Computed values

SbSiSe (#129)
functional: r²SCAN+rVV10
E<sub>f</sub>: 0.3 eV/atom

C<sub>7</sub>H<sub>8</sub>Se (#4)
functional: rVV10
mean first-shell distance at the Se site: 1.499 angstrom

YTi<sub>2</sub>N<sub>3</sub> (#139), on the lattice of YZr2N3
functional: r2SCAN meta-GGA
density of states within about 0.2 eV of the Fermi energy: 0.446 states/eV per atom

Nb<sub>3</sub>B<sub>2</sub> (#127), +3% uniaxial strain along [110]
functional: AM05
theoretical electronic band gap: 0.0 eV
experiment: unstrained Nb3B2 (P4/mbm): band gap 0 eV (metallic, no gap)

LaZnGe (#194)
functional: HSE06 hybrid DFT
remark: without LO-TO splitting
highest Γ-point phonon frequency: 244 1/cm

FeRhAu (P4/nmm)
functional: r2SCAN meta-GGA
remark: doubtful: it includes the strain energy of another functional's geometry
E<sub>f</sub>: 0.0 eV/atom

CaZn2O3 (Immm), at 5 GPa
functional: HSE06 hybrid DFT
mean atomic volume: 11 Å3/atom

Cd<sub>3</sub>SnPb<sub>2</sub>As<sub>3</sub>Sb<sub>3</sub> (#8)
functional: HSE06 hybrid DFT
E<sub>f</sub>: -0.1 eV/atom

potassium trichlorocuprate(I) (K<sub>2</sub>CuCl<sub>3</sub>) (#139)
functional: SCAN
theoretical electronic band gap: 1.8 eV

GaAlPSb (#115)
functional: r2SCAN meta-GGA
polycrystalline transverse sound velocity: 3.153 km s⁻¹
θ<sub>D</sub>^el: 358.6 K

Ni2In3 (P-3m1), -2.4% uniaxial strain along [0001]
functional: r2SCAN meta-GGA
density of states within about 0.2 eV of the Fermi energy: 0.328 states/eV per atom
longitudinal stress in uniaxial tension (+) or compression (−): -4.420 GPa

InRhF<sub>6</sub> (#148)
functional: r2SCAN meta-GGA
E<sub>f</sub>: -2.3 eV/atom